Ge/W2N(001) (single adatom, clean surface, tetragonal β-Mo2N structure type) | transition-state theory on RPBE with rev-vdW-DF2's prefactor (remark: the same calculation in r2SCAN+rVV10 missed its lab check on barriers; the surface is metastable, as it has a lower form) | rate constant k_hop(25 °C) per path, easiest direction: 2e-11 s⁻¹ | rate constant k_hop(100 °C) per path, easiest direction: 9.7e-07 s⁻¹ | rate constant k_hop(250 °C) per path, easiest direction: 0.22 s⁻¹ | rate constant k_hop(400 °C) per path, easiest direction: 200 s⁻¹
a single Cl adatom on bare TiC(100) | transition-state theory on RPBE with r2SCAN+rVV10's prefactor (remark: the same calculation in r2SCAN+rVV10 missed its lab check on barriers) | rate constant k_hop(25 °C) per path, easiest direction: 3.5e+07 s⁻¹ | rate constant k_hop(100 °C) per path, easiest direction: 3.1e+08 s⁻¹ | rate constant k_hop(250 °C) per path, easiest direction: 3.9e+09 s⁻¹ | rate constant k_hop(400 °C) per path, easiest direction: 1.6e+10 s⁻¹
single Zr adatom on clean ZrN(100) | transition-state theory on rev-vdW-DF2 with r2SCAN+rVV10's prefactor (remark: the same calculation in r2SCAN+rVV10 missed its lab check on barriers; the program warned about an electronic state) | rate constant k_hop(25 °C) per path, easiest direction: 0.28 s⁻¹ | rate constant k_hop(100 °C) per path, easiest direction: 110 s⁻¹ | rate constant k_hop(250 °C) per path, easiest direction: 94000 s⁻¹ | rate constant k_hop(400 °C) per path, easiest direction: 4e+06 s⁻¹
one Os atom adsorbed on the bare (0001) surface of α-Al2O3 | transition-state theory on PBEsol with r2SCAN+rVV10's prefactor (remark: the same calculation in r2SCAN+rVV10 missed its lab check on barriers) | rate constant k_hop(25 °C) per path, easiest direction: 7300 s⁻¹ | rate constant k_hop(100 °C) per path, easiest direction: 390000 s⁻¹ | rate constant k_hop(250 °C) per path, easiest direction: 3.6e+07 s⁻¹ | rate constant k_hop(400 °C) per path, easiest direction: 4.5e+08 s⁻¹
Fe adatom on Au(111) | transition-state theory on r2SCAN+rVV10 (remark: this method missed its lab check on barriers; only a scale, as the barrier is under 3 kT) | rate constant k_hop(250 °C) per path, easiest direction: 2.1e+11 s⁻¹ | rate constant k_hop(400 °C) per path, easiest direction: 3.8e+11 s⁻¹
a single Al adatom on bare GaAs(110) | transition-state theory on PBEsol with r2SCAN+rVV10's prefactor (remark: the same calculation in r2SCAN+rVV10 missed its lab check on barriers) | rate constant k_hop(25 °C) per path, easiest direction: 1.9e+06 s⁻¹ | rate constant k_hop(100 °C) per path, easiest direction: 3.4e+07 s⁻¹ | rate constant k_hop(250 °C) per path, easiest direction: 9.2e+08 s⁻¹ | rate constant k_hop(400 °C) per path, easiest direction: 5.7e+09 s⁻¹
lone W adatom on the Pt-alloyed Cu(111) surface, with Pt in 25% of top-layer sites | transition-state theory on r2SCAN+rVV10 (remark: not checked against measurements; the adatom is metastable, as it's lower once it enters or rearranges the surface; the added element's arrangement is assumed) | rate constant k_hop(25 °C) per path, easiest direction: 6.8e+08 s⁻¹ | rate constant k_hop(100 °C) per path, easiest direction: 3.2e+09 s⁻¹ | rate constant k_hop(250 °C) per path, easiest direction: 1.8e+10 s⁻¹ | rate constant k_hop(400 °C) per path, easiest direction: 4.9e+10 s⁻¹
isolated Ni adatom on Ru(0001) under 3% biaxial compressive strain | transition-state theory on PBEsol with r2SCAN+rVV10's prefactor (remark: not checked against measurements) | rate constant k_hop(25 °C) per path, easiest direction: 1.3e+09 s⁻¹ | rate constant k_hop(100 °C) per path, easiest direction: 6.6e+09 s⁻¹ | rate constant k_hop(250 °C) per path, easiest direction: 4.1e+10 s⁻¹ | rate constant k_hop(400 °C) per path, easiest direction: 1.1e+11 s⁻¹
a single H adatom on Ag(100) | transition-state theory on PBEsol with r2SCAN+rVV10's prefactor (remark: the same calculation in r2SCAN+rVV10 missed its lab check on barriers) | rate constant k_hop(25 °C) per path, easiest direction: 4.9e+09 s⁻¹ | rate constant k_hop(100 °C) per path, easiest direction: 1.8e+10 s⁻¹
Cr adatom on Os(0001) | transition-state theory on r2SCAN+rVV10 (remark: this method missed its lab check on barriers; functionals disagree on its spin) | rate constant k_hop(25 °C) per path, easiest direction: 1.2e+09 s⁻¹ | rate constant k_hop(100 °C) per path, easiest direction: 5.8e+09 s⁻¹ | rate constant k_hop(250 °C) per path, easiest direction: 3.4e+10 s⁻¹ | rate constant k_hop(400 °C) per path, easiest direction: 9e+10 s⁻¹
single Au adatom on bare CoSi2(111), ending in a Si-Co-Si trilayer | transition-state theory on r2SCAN+rVV10 (remark: this method missed its lab check on barriers; a lower route may have been missed) | rate constant k_hop(25 °C) per path, easiest direction: 3400 s⁻¹ | rate constant k_hop(100 °C) per path, easiest direction: 270000 s⁻¹ | rate constant k_hop(250 °C) per path, easiest direction: 4.1e+07 s⁻¹ | rate constant k_hop(400 °C) per path, easiest direction: 6.7e+08 s⁻¹
single Al atom adsorbed on TiN(111) with a complete F overlayer at the bulk-continuation N sites | transition-state theory on r2SCAN+rVV10 (remark: this method missed its lab check on barriers; the adatom is metastable, as it's lower once it enters or rearranges the surface; an idealized termination) | rate constant k_hop(25 °C) per path, easiest direction: 8.7e+10 s⁻¹
In adatom on Al(110) | transition-state theory on PBEsol with r2SCAN+rVV10's prefactor (remark: the same calculation in r2SCAN+rVV10 missed its lab check on barriers) | rate constant k_hop(25 °C) per path, easiest direction: 250000 s⁻¹ | rate constant k_hop(100 °C) per path, easiest direction: 6e+06 s⁻¹ | rate constant k_hop(250 °C) per path, easiest direction: 2.2e+08 s⁻¹ | rate constant k_hop(400 °C) per path, easiest direction: 1.7e+09 s⁻¹
individual yttrium adatom on the surface of monolayer 1T-SnS2 | transition-state theory on HSE06//r2SCAN+rVV10 (remark: the same calculation in r2SCAN+rVV10 missed its lab check on barriers; the program warned about an electronic state; may depend on the cell and k-mesh; the prefactor is assumed, and may be tenfold off) | rate constant k_hop(25 °C) per path, easiest direction: 0.0090 s⁻¹ | rate constant k_hop(100 °C) per path, easiest direction: 11 s⁻¹ | rate constant k_hop(250 °C) per path, easiest direction: 38000 s⁻¹ | rate constant k_hop(400 °C) per path, easiest direction: 3.7e+06 s⁻¹
Zn adatom on Nb(110) | transition-state theory on RPBE with r2SCAN+rVV10's prefactor (remark: the same calculation in r2SCAN+rVV10 missed its lab check on barriers; only a scale, as the barrier is under 3 kT) | rate constant k_hop(250 °C) per path, easiest direction: 1.3e+11 s⁻¹ | rate constant k_hop(400 °C) per path, easiest direction: 2.1e+11 s⁻¹
a single Os adatom on Pt(111) | transition-state theory on RPBE with r2SCAN+rVV10's prefactor (remark: the same calculation in r2SCAN+rVV10 missed its lab check on barriers) | rate constant k_hop(25 °C) per path, easiest direction: 2.4e+06 s⁻¹ | rate constant k_hop(100 °C) per path, easiest direction: 4.1e+07 s⁻¹ | rate constant k_hop(250 °C) per path, easiest direction: 1e+09 s⁻¹ | rate constant k_hop(400 °C) per path, easiest direction: 6e+09 s⁻¹
Pd adatom on Rh(111) | transition-state theory on RPBE with PBEsol's prefactor (remark: the same calculation in r2SCAN+rVV10 missed its lab check on barriers) | rate constant k_hop(25 °C) per path, easiest direction: 2.3e+10 s⁻¹ | rate constant k_hop(100 °C) per path, easiest direction: 5.4e+10 s⁻¹
single Ga adatom on monolayer WSe2 | transition-state theory on r2SCAN+rVV10 (remark: this method missed its lab check on barriers) | rate constant k_hop(25 °C) per path, easiest direction: 8.7e+09 s⁻¹ | rate constant k_hop(100 °C) per path, easiest direction: 2.5e+10 s⁻¹
single Al adatom on monolayer MoSe2 | transition-state theory on rev-vdW-DF2 with r2SCAN+rVV10's prefactor (remark: the same calculation in r2SCAN+rVV10 missed its lab check on barriers; the program warned about an electronic state) | rate constant k_hop(25 °C) per path, easiest direction: 2.8e+09 s⁻¹ | rate constant k_hop(100 °C) per path, easiest direction: 1.3e+10 s⁻¹ | rate constant k_hop(250 °C) per path, easiest direction: 7.8e+10 s⁻¹ | rate constant k_hop(400 °C) per path, easiest direction: 2.1e+11 s⁻¹
Ni adatom on Pd(100) | transition-state theory on RPBE with PBEsol's prefactor (remark: the same calculation in r2SCAN+rVV10 missed its lab check on barriers; the slab's magnetism may be an artefact) | rate constant k_hop(25 °C) per path, easiest direction: 0.043 s⁻¹ | rate constant k_hop(100 °C) per path, easiest direction: 27 s⁻¹ | rate constant k_hop(250 °C) per path, easiest direction: 43000 s⁻¹ | rate constant k_hop(400 °C) per path, easiest direction: 2.5e+06 s⁻¹
isolated Bi adatom on H-terminated Si(100)-(2×1) (one H per dimer atom) | transition-state theory on HSE06//r2SCAN+rVV10 (remark: the same calculation in r2SCAN+rVV10 missed its lab check on barriers; the prefactor is assumed, and may be tenfold off) | rate constant k_hop(25 °C) per path, easiest direction: 4.1e-20 s⁻¹ | rate constant k_hop(100 °C) per path, easiest direction: 1.5e-13 s⁻¹ | rate constant k_hop(250 °C) per path, easiest direction: 5e-06 s⁻¹ | rate constant k_hop(400 °C) per path, easiest direction: 0.078 s⁻¹
individual gold adatom on the surface of monolayer 1T-HfSe2 | transition-state theory on HSE06//r2SCAN+rVV10 with r2SCAN+rVV10's prefactor (remark: the same calculation in r2SCAN+rVV10 missed its lab check on barriers; the program warned about an electronic state; may depend on the cell and k-mesh) | rate constant k_hop(25 °C) per path, easiest direction: 3.4e+09 s⁻¹ | rate constant k_hop(100 °C) per path, easiest direction: 1.3e+10 s⁻¹ | rate constant k_hop(250 °C) per path, easiest direction: 5.7e+10 s⁻¹
isolated H adatom on the clean (010) surface of NiSi (space group Pnma, shortest axis b) | transition-state theory on RPBE with r2SCAN+rVV10's prefactor (remark: the same calculation in r2SCAN+rVV10 missed its lab check on barriers; probably depends on the cell's size; the thin slab distorts; the surface is metastable, as it has a lower form) | rate constant k_hop(25 °C) per path, easiest direction: 90 s⁻¹ | rate constant k_hop(100 °C) per path, easiest direction: 15000 s⁻¹ | rate constant k_hop(250 °C) per path, easiest direction: 5.6e+06 s⁻¹ | rate constant k_hop(400 °C) per path, easiest direction: 1.5e+08 s⁻¹
single adsorbed Ag atom on θ-TaN(0001) bearing a full NH layer at the next N positions | transition-state theory on r2SCAN+rVV10 (remark: this method missed its lab check on barriers; the program warned about an electronic state; the slab's magnetism may be an artefact; an idealized termination; the prefactor is assumed, and may be tenfold off) | rate constant k_hop(25 °C) per path, easiest direction: 2.5e+11 s⁻¹